{"formula": "La5Cu4Zn (101) surface", "sg": "P4/mmm, No. 123", "case": "thickness t = 3.5 Å", "xc": "r2SCAN meta-GGA", "average nearest-neighbor distance ⟨dNN⟩ [Å]": 2.729, "geometric slab thickness excluding atomic radii [Å]": 4.010, "separation of the closest pair of atoms [Å]": 2.424}
{"formula": "La3Pd2NiSn3 (10-10) surface", "sg": "P-62m, No. 189", "case": "thickness t = 6.6 Å", "xc": "r2SCAN meta-GGA", "average nearest-neighbor distance ⟨dNN⟩ [Å]": 2.828, "geometric slab thickness excluding atomic radii [Å]": 5.162, "separation of the closest pair of atoms [Å]": 2.662}
{"formula": "ZrSn3Se8", "sg": "P2/m, No. 10", "case": "freestanding sheet, 2 layers thick", "xc": "HSE06+D3", "average nearest-neighbor distance ⟨dNN⟩ [Å]": 2.689, "distance between the outermost atomic planes [Å]": 9.572, "average spacing between adjacent layers [Å]": 6.397}
{"formula": "InGaPSb (010) surface", "sg": "Cm, No. 8", "case": "thickness t = 4.2 Å", "xc": "r2SCAN meta-GGA", "average nearest-neighbor distance ⟨dNN⟩ [Å]": 2.438, "geometric slab thickness excluding atomic radii [Å]": 3.451, "separation of the closest pair of atoms [Å]": 2.289}
{"formula": "TiTcCoSn (110) surface", "sg": "F-43m, No. 216", "case": "thickness t = 8.7 Å", "xc": "r2SCAN meta-GGA", "average nearest-neighbor distance ⟨dNN⟩ [Å]": 2.535, "geometric slab thickness excluding atomic radii [Å]": 7.076, "separation of the closest pair of atoms [Å]": 2.466}
{"formula": "Ti3Ru2 (110) surface", "sg": "P4/mmm, No. 123", "case": "thickness t = 8.6 Å", "xc": "r2SCAN meta-GGA", "average nearest-neighbor distance ⟨dNN⟩ [Å]": 2.572, "geometric slab thickness excluding atomic radii [Å]": 6.511, "separation of the closest pair of atoms [Å]": 2.516}
{"formula": "Au2ZnAl2 (010) surface", "sg": "Pmmn, No. 59", "case": "thickness t = 4.3 Å", "xc": "r2SCAN meta-GGA", "average nearest-neighbor distance ⟨dNN⟩ [Å]": 2.545, "geometric slab thickness excluding atomic radii [Å]": 3.003, "separation of the closest pair of atoms [Å]": 2.510}
{"formula": "ZnTe (zinc telluride)", "sg": "P6422, No. 181", "case": "(11-20) slab, thickness t = 9.2 Å", "xc": "HSE06 hybrid DFT", "average nearest-neighbor distance ⟨dNN⟩ [Å]": 2.625, "geometric slab thickness excluding atomic radii [Å]": 9.024, "separation of the closest pair of atoms [Å]": 2.517}
{"formula": "Ir2CoNi (100) surface", "sg": "I-4m2, No. 119", "case": "thickness t = 3.6 Å", "xc": "DFT (PBEsol)", "average nearest-neighbor distance ⟨dNN⟩ [Å]": 2.447, "geometric slab thickness excluding atomic radii [Å]": 1.905, "separation of the closest pair of atoms [Å]": 2.439}
{"formula": "Ge2Sb2Se5", "sg": "P-3m1, No. 164", "case": "freestanding sheet, 1-layer slab", "xc": "r²SCAN+rVV10", "average nearest-neighbor distance ⟨dNN⟩ [Å]": 2.788, "distance between the outermost atomic planes [Å]": 13.34, "unit-cell parameter a [Å]": 3.989}
{"formula": "Cu2Bi2O2SSe", "sg": "P4mm, No. 99", "case": "freestanding sheet, 1-layer slab", "xc": "r²SCAN+D3(BJ)", "average nearest-neighbor distance ⟨dNN⟩ [Å]": 2.314, "distance between the outermost atomic planes [Å]": 6.853, "unit-cell parameter a [Å]": 3.923}
{"formula": "TiTaMo2 (110) surface", "sg": "P4mm, No. 99", "case": "thickness t = 8.9 Å", "xc": "r2SCAN meta-GGA", "average nearest-neighbor distance ⟨dNN⟩ [Å]": 2.639, "geometric slab thickness excluding atomic radii [Å]": 6.541, "separation of the closest pair of atoms [Å]": 2.583}
{"formula": "YTaN2O (100) surface", "sg": "Pnma, No. 62", "case": "thickness t = 8.5 Å", "xc": "HSE06 hybrid DFT", "average nearest-neighbor distance ⟨dNN⟩ [Å]": 2.021, "geometric slab thickness excluding atomic radii [Å]": 7.570, "separation of the closest pair of atoms [Å]": 1.858}
{"formula": "Ni2SeS3", "sg": "P-3m1, No. 164", "case": "freestanding sheet, 2 layers thick", "xc": "r²SCAN+D3(BJ)", "average nearest-neighbor distance ⟨dNN⟩ [Å]": 2.262, "distance between the outermost atomic planes [Å]": 7.593, "average spacing between adjacent layers [Å]": 4.843}
{"formula": "CsFeGaF6 (11-20) surface", "sg": "P312, No. 149", "case": "thickness t = 5.4 Å", "xc": "HSE06 hybrid DFT", "average nearest-neighbor distance ⟨dNN⟩ [Å]": 1.950, "geometric slab thickness excluding atomic radii [Å]": 4.707, "separation of the closest pair of atoms [Å]": 1.774}
{"formula": "La3Ag2Zn", "case": "thin (110)-oriented layer, ~11 Å thick ({110} of the parent cubic lattice), outermost La replaced by Y", "xc": "DFT (PBEsol)", "average nearest-neighbor distance ⟨dNN⟩ [Å]": 3.014, "distance between the outermost atomic planes [Å]": 7.624, "distance from a substituent to the closest unsubstituted atom of the slab [Å]": 2.916}
{"formula": "W3MoN4 (110) surface", "sg": "Pmn21, No. 31", "case": "thickness t = 8.1 Å", "xc": "r2SCAN meta-GGA", "average nearest-neighbor distance ⟨dNN⟩ [Å]": 2.085, "geometric slab thickness excluding atomic radii [Å]": 6.843, "separation of the closest pair of atoms [Å]": 2.024}
{"formula": "Sc4RhAu2Ag (11-20) surface", "sg": "R-3m, No. 166", "case": "thickness t = 4.7 Å", "xc": "r2SCAN meta-GGA", "average nearest-neighbor distance ⟨dNN⟩ [Å]": 2.666, "geometric slab thickness excluding atomic radii [Å]": 2.415, "separation of the closest pair of atoms [Å]": 2.570}
{"formula": "Nb6MoRu (100) surface", "sg": "I4/mmm, No. 139", "case": "thickness t = 6.8 Å", "xc": "r2SCAN meta-GGA", "average nearest-neighbor distance ⟨dNN⟩ [Å]": 2.732, "geometric slab thickness excluding atomic radii [Å]": 4.636, "separation of the closest pair of atoms [Å]": 2.618}
{"formula": "Ca4Mg (110) surface", "sg": "P-421c, No. 114", "case": "thickness t = 14.9 Å", "xc": "r2SCAN meta-GGA", "average nearest-neighbor distance ⟨dNN⟩ [Å]": 3.462, "geometric slab thickness excluding atomic radii [Å]": 13.14, "separation of the closest pair of atoms [Å]": 3.318}
{"formula": "Zr3O", "case": "thin (11-20)-oriented layer, t ≈ 11 Å, outermost Zr atoms replaced with Hf", "xc": "DFT (PBEsol)", "average nearest-neighbor distance ⟨dNN⟩ [Å]": 2.214, "distance between the outermost atomic planes [Å]": 9.738, "distance from a substituent to the closest unsubstituted atom of the slab [Å]": 2.110}
{"formula": "ScZrZn3", "case": "(010) film, about 13 Å thick (on the ordered crystal's own axes), with Mg for the outermost Sc", "xc": "DFT (PBEsol)", "average nearest-neighbor distance ⟨dNN⟩ [Å]": 2.617, "distance between the outermost atomic planes [Å]": 10.62, "distance from a substituent to the closest unsubstituted atom of the slab [Å]": 2.782}
{"formula": "YAuAgIn (110) surface", "sg": "F-43m, No. 216", "case": "thickness t = 9.7 Å", "xc": "r2SCAN meta-GGA", "average nearest-neighbor distance ⟨dNN⟩ [Å]": 2.884, "geometric slab thickness excluding atomic radii [Å]": 8.605, "separation of the closest pair of atoms [Å]": 2.843}
{"formula": "AgSbGa2S5", "sg": "P3m1", "case": "sheet, 1 layer", "xc": "rev-vdW-DF2", "average nearest-neighbor distance ⟨dNN⟩ [Å]": 2.406, "distance between the outermost atomic planes [Å]": 12.72, "unit-cell parameter a [Å]": 3.808}